First-principles data

monoclinic strontium vanadium iridium oxide (Sr3V2IrO9) [C2/c]; PBE+U; largest spin moment on one atom: 0.960 μB